Computed values

compound; space group; system; method; remark; result
O6 Os2 Ru1; Pbcn, No. 60; -; r2SCAN+DMFT at 600 K; -; "magnetic ions' share of the states at the poorer edge of the gap by DMFT, taken as 0 if there is no gap or a wide band sets it 0.00 %; quasiparticle weight by DMFT 0.91"
Na2LiRhH4; Cmcm; -; DFT-r2SCAN; -; volume 12 Å³/atom
AgAt; F-43m; -; r2SCAN+rVV10; -; volume 38 Å³/atom
Ge1 Mg3 O5; Cmcm, No. 63; -; DFT-r2SCAN; -; "density 4.33 g/cm³; energy above competing phases 137 meV/atom; cohesive energy 5.10 eV/atom"
Co1 Mn1 Pt1; P-3m1, No. 164; -; DFT-r2SCAN; -; "density 12.29 g/cm³; energy above competing phases 242 meV/atom; cohesive energy 4.81 eV/atom; states at Fermi level 0.60 per eV per atom"
Au1 O6 Ru2 Y1; P2_1/c, No. 14; -; DFT-r2SCAN; -; calculated band gap 0.0 eV
BaSe2S; Cmm2; (311) surface; r2SCAN+rVV10; -; surface energy 0.6 J/m2
N3 Ni1 Th4; Cmcm, No. 63; (010) face, ISPIN = 1; DFT-r2SCAN; -; surface energy 1.0 J/m2
Cr3Si-type Nb3Al; -; (321) face; DFT-r2SCAN; -; surface energy 2.3 J/m2
Ir1 Ni6; Cmcm, No. 63; -; DFT-r2SCAN; the magnetic order is undecided; net moment 0.7 μB/atom
Ga1 O6 Ti3; P1, No. 1; -; r2SCAN+U; -; energy of formation -2.9 eV/atom
Cu2 O5 Y2; Pnma, No. 62; -; r2SCAN+U; -; net moment 0.0 μB/atom
Fe1 O3 Tl1; R3c, No. 161; -; r2SCAN+U; -; net moment 0.0 μB/atom
La1 Nb1 O3; P-3, No. 147; -; DFT-r2SCAN; -; energy of formation -3.2 eV/atom
Al1 Ga2 In1 O6; Pna2_1, No. 33; -; DFT-r2SCAN; -; "density 5.80 g/cm³; energy above competing phases 32 meV/atom; cohesive energy 5.17 eV/atom"
Hf2 N1 Ti1; Immm, No. 71; -; DFT-r2SCAN; -; energy of formation -1.0 eV/atom
Bi2 Sb2 Se5 Te1; P-1, No. 2; -; r2SCAN+rVV10; -; bulk modulus 24 GPa
Ga1 Mo1 O2; P-1, No. 2; -; DFT-r2SCAN; -; net moment 0.0 μB/atom
As4 Bi3 Sc1; Pm, No. 6; -; r2SCAN+rVV10; -; energy of formation -0.4 eV/atom
F3 Ga1 O4 Te2; C2/c, No. 15; -; HSE06+D3; -; energy of formation -1.6 eV/atom
Al1 Ga3 N4; I-42m, No. 121; -; G₀W₀@r2SCAN; -; calculated excess of the least direct gap over the band gap by G0W0, before the exciton 0.00 eV
As4 Nb3; Cm, No. 8; -; r2SCAN+rVV10; -; net moment 0.0 μB/atom
Al1 Ni1 O6 Ta1; P6_322, No. 182; -; r2SCAN+U; -; "density 7.01 g/cm³; energy above competing phases 183 meV/atom"
NaLi3Hg2O4; C222; -; DFT-HSE06; -; calculated least direct gap 4.44 eV